formula; space group; theory; volume [Å³/atom]
RbBeF3; P212121; r2SCAN+D3(BJ); 15.6
TlNO2; P3121; MACE-MPA-0 (machine-learned potential); 18.0
MgZrPt2; Cmcm; SevenNet-l3i5 (machine-learned potential); 18.4
Ta3Te4; P6_3/m; DFT (PBEsol); 25.1